r2SCAN run on NbW9 [P4/mmm], (112) surface finished: surface energy = 3.74 J/m2
r²SCAN+rVV10 run on NbSe2(0001) deposited on NiSi2(111) finished: work of separation = 0.829 J/m², shortest distance across = 2.41 Å, contact potential = 1.04 eV
r²SCAN+rVV10 with HSE06 band edges run on V3B2(100) deposited on ZnO(10-10) (remark: this method failed a lab check: a barrier's change between two metals on one substrate) finished: electron barrier = -0.184 eV, hole barrier = 2.71 eV
r2SCAN run on Hf3MnN4 [Pm-3m] finished: largest atomic moment = 3.96 μB, magnetisation = 0.00 T, size of the spin polarisation at Fermi level = 0.00 %
r²SCAN+rVV10 with HSE06 band edges run on InP(110) with a SnF4(001) overlayer, lattice match 2 finished: valence offset (film less substrate) = -5.28 eV, conduction offset (film less substrate) = -1.12 eV
r²SCAN+rVV10 with HSE06 band edges run on TaS2–1L-arsenene interface (remark: this method failed a lab check: a barrier's change between two contacts, against spectra) finished: electron barrier = 1.94 eV, hole barrier = 0.169 eV
r²SCAN+rVV10 with HSE06 band edges run on LaMg3(110) deposited on BaF2(110) (remark: this method failed a lab check: a barrier's change between two metals on one substrate) finished: electron barrier = 1.38 eV, hole barrier = 7.45 eV
r²SCAN+rVV10 run on lanthanum oxide bromide [P4/nmm] finished: density = 6.13 g/cm³, energy above competing phases = -183 meV/atom, cohesive energy = 6.19 eV/atom [experimental value: density = 6.11 g/cm³ (PbFCl type, X-ray density from lattice constants, X-ray diffraction)]
r²SCAN+rVV10 run on I4/mmm Bi2O2Se(101) on Pc Ag2ZnSiS4(010) finished: work of separation = 0.531 J/m², shortest distance across = 1.94 Å, interface dipole = -1.54 eV
r²SCAN+rVV10 with HSE06 band edges run on Os(0001) bonded to WO3(−101) (monoclinic tungsten trioxide type) finished: electron barrier = 0.0877 eV
r2SCAN run on GaAl5O9 [P-3] finished: mass that the first step takes up as Ni = 35.8 %
r2SCAN run on ZnCdMg6O8 [P4/mmm] finished: volume = 10.0 Å³/atom
r²SCAN+rVV10 run on Pm-3m HoRh(110) on Fm-3m CdF2(110), fit 2 (remark: this method failed a lab check: work of separation) finished: work of separation = 2.56 J/m²
r²SCAN+rVV10 run on Nb5Se4(100) deposited on ZnSe(110) finished: shortest distance across = 2.61 Å, interface dipole = -0.203 eV
r²SCAN+rVV10 with HSE06 band edges run on SiC(110) (F-43m) with a MgO(100) overlayer finished: valence offset (film less substrate) = -2.02 eV, conduction offset (film less substrate) = 2.45 eV [experimental value: the interface of MgO with SiC (4H): valence band offset = 3.65 eV (in size, 8 degree miscut substrate, photoemission), conduction band offset = 0.92 eV (in size, 8 degree miscut substrate, photoemission)]
r²SCAN+rVV10 with HSE06 band edges run on Os(0001) bonded to LiTaO3(10−10) (lithium niobate type) finished: electron barrier = 1.64 eV
r²SCAN with HSE06 band edges run on Be in contact with BeTe(110) (remark: this method failed a lab check: a barrier's change between two contacts on one III–V crystal; this method failed a lab check: a barrier's change between two nitrides or other such compounds on Si or Ge) finished: electron barrier = 1.13 eV, hole barrier = 1.28 eV
r²SCAN+rVV10 run on CoGa3(100) deposited on cubic CuI(110) (remark: this method failed a lab check: work of separation) finished: work of separation = 1.02 J/m²
r²SCAN+rVV10 run on Pt(001) bonded to MgO(001) (rock salt type) finished: spacing = 2.43 Å
r²SCAN+rVV10 run on Sc2O3(100) deposited on BaS(100) finished: work of separation = 1.19 J/m², shortest distance across = 2.46 Å, interface dipole = -0.272 eV
r²SCAN+rVV10 run on P42/mnm SnO2(110) on F-43m SiC(110) finished: work of separation = 1.81 J/m², shortest distance across = 1.68 Å, interface dipole = 0.891 eV
r²SCAN+rVV10 with HSE06 band edges run on IrO2(110) deposited on CaO2(001) (remark: this method failed a lab check: a barrier's change between two metals on one substrate) finished: electron barrier = 4.16 eV, hole barrier = 0.948 eV
r²SCAN+rVV10 with HSE06 band edges run on ZrSe3(001) with a SrS(100) overlayer finished: valence offset (film less substrate) = 0.277 eV, conduction offset (film less substrate) = 2.75 eV
r²SCAN+rVV10 run on TiN(100) deposited on NaF(100), lattice match 2 (remark: this method failed a lab check: work of separation) finished: work of separation = 0.345 J/m²